Simulation summary

Σ57 (558)[1-10] symmetric tilt grain boundary in bcc Nb by LAK + Landauer transport (remark: the same calculation in r2SCAN missed its lab check) → areal resistance 0.527 fΩ m², mean electron reflection probability 49.3 %, G/A (Landauer) 0.9359 ×10¹⁵ S/m²
asymmetric 38.8° grain boundary (-8 -11 10)/(16 -5 -2) (Σ95) in CsCl-type RuAl by LAK + Landauer transport (remark: the same calculation in r2SCAN missed its lab check on pure metals' clean boundaries; a form of nearly equal energy has another resistance) → areal resistance 1.63 fΩ m², mean reflection coefficient for electrons arriving from the (8̄ 1̄1 10) grain 69.6 %, mean reflection coefficient for electrons arriving from the (16 5̄ 2̄) grain 67.8 %, G/A (Landauer) 0.4203 ×10¹⁵ S/m²
fcc Ir(111) – a-TaN – fcc Ir(111) junction, a-TaN melt-quenched and about 10 Å thick, mean of 3 small samples, listed from the bottom up, close-packed rows parallel, the two leads aligned by r2SCAN + Landauer transport (remark: this method missed its lab check on sharp joins of pure metals; a learned potential made the glass; the film is partly ordered) → areal resistance 6.04 fΩ m²
N-terminated rock-salt TaN(111) / CsCl-type NiAl(110) junction, listed from the bottom up, matched at 11:8 surface cells, strained by up to 1.8%, each crystal's close-packed rows turned from the last one's by 8° by PBEsol + spin-orbit coupling + Landauer transport (remark: the same calculation in r2SCAN missed its lab check on sharp joins of pure metals; an idealized interface) → areal resistance 3.40 fΩ m², mode-averaged reflection probability of electrons injected from the bottom TaN electrode 84.8 %, mean interface reflection probability for electrons from the upper NiAl 77.0 %, G/A (Landauer) 0.2378 ×10¹⁵ S/m²
1/2[1 1̄ 1] APB on the (1 1 0) plane of CsCl-type ScAl by LAK + Landauer transport (remark: the same calculation in r2SCAN missed its lab check on pure metals' clean boundaries) → areal resistance 3.91 fΩ m², mean electron reflection probability 59.6 %, G/A (Landauer) 0.1524 ×10¹⁵ S/m²
Σ67 (337)[1-10] symmetric tilt grain boundary in fcc Ir by r2SCAN + Landauer transport (remark: this method missed its lab check; may not be converged) → areal resistance 0.603 fΩ m², mean electron reflection probability 55.0 %, G/A (Landauer) 0.9117 ×10¹⁵ S/m²
CsCl-type RuAl(110) / about 10 Å of melt-quenched Ta2N / CsCl-type RuAl(110) junction, mean of 3 small samples, listed from the bottom up, close-packed rows parallel by r2SCAN + Landauer transport (remark: this method missed its lab check on sharp joins of pure metals; a learned potential made the glass; the film has at least partly crystallized; it has moments that may be an artifact) → areal resistance 4.16 fΩ m²
Σ75 (7-51)[11-2] symmetric tilt grain boundary in fcc Au by LAK + Landauer transport (remark: the same calculation in r2SCAN missed its lab check; may include another fault beside the boundary; a lower structure may exist; may depend on the cell's size; the boundary is a wide layer; the boundary changed form in its last relaxation) → areal resistance 0.0640 fΩ m², mean electron reflection probability 5.43 %, G/A (Landauer) 0.8482 ×10¹⁵ S/m²
CsCl-type RuAl(110) / CsCl-type RhAl(110) junction, listed from the bottom up, strained by up to 0.1%, close-packed rows parallel by r2SCAN + Landauer transport (remark: this method missed its lab check on sharp joins of pure metals; an idealized interface; it has moments that may be an artifact) → areal resistance 2.74 fΩ m², mode-averaged reflection probability of electrons injected from the bottom RuAl electrode 82.9 %, mean interface reflection probability for electrons from the upper RhAl 43.5 %, G/A (Landauer) 0.2308 ×10¹⁵ S/m²
[11̄0] asymmetric tilt boundary Σ3(552)/(112) in BCC Ta by PBEsol + Landauer transport (remark: the same calculation in r2SCAN missed its lab check; may depend on the cell's size) → areal resistance 1.08 fΩ m², mean reflection coefficient for electrons arriving from the (552) grain 65.5 %, mean reflection coefficient for electrons arriving from the (112) grain 65.8 %, G/A (Landauer) 0.6069 ×10¹⁵ S/m²
bcc W(001)/C (8.3 atoms/nm²)/bcc W(001) interface, listed from the bottom up, close-packed rows parallel by r2SCAN + Landauer transport (remark: this method missed its lab check on sharp joins of pure metals; an idealized interface; it has moments that may be an artifact) → areal resistance 1.41 fΩ m², mean electron reflection probability 55.5 %, G/A (Landauer) 0.3938 ×10¹⁵ S/m²
the Σ41 (540)[001] symmetric tilt grain boundary in fcc Cu by r2SCAN + Landauer transport (remark: this method missed its lab check; a lower structure may exist; may depend on the cell's size) → areal resistance 0.0577 fΩ m², mean electron reflection probability 6.32 %, G/A (Landauer) 1.096 ×10¹⁵ S/m²
intrinsic stacking fault on (1 1 1) with displacement vector 1/6[1 1 -2] in fcc Rh by r2SCAN + Landauer transport (remark: this method missed its lab check) → areal resistance 0.101 fΩ m², mean electron reflection probability 18.3 %, G/A (Landauer) 1.806 ×10¹⁵ S/m²
superlattice extrinsic stacking fault on (1 1 1) with displacement vector 1/3[-1 -1 2] on each of two planes in L12 Al3Sc by LAK + Landauer transport (remark: the same calculation in r2SCAN missed its lab check on pure metals' clean boundaries) → areal resistance 0.848 fΩ m², mean electron reflection probability 31.5 %, G/A (Landauer) 0.3715 ×10¹⁵ S/m²
hcp Ru (112̄9)[11̄00] symmetric tilt boundary by PBEsol + Landauer transport (remark: the same calculation in r2SCAN missed its lab check) → areal resistance 0.694 fΩ m², mean electron reflection probability 54.7 %, G/A (Landauer) 0.7882 ×10¹⁵ S/m²
the bcc W(110) / about 10 Å of melt-quenched Ta3SiN2 / bcc W(110) junction, the lowest in energy of 3 small samples, listed from the bottom up, close-packed rows parallel by LAK + Landauer transport (remark: the same calculation in r2SCAN missed its lab check on sharp joins of pure metals; a learned potential made the glass) → areal resistance 4.69 fΩ m², mean electron reflection probability 76.7 %, G/A (Landauer) 0.1633 ×10¹⁵ S/m²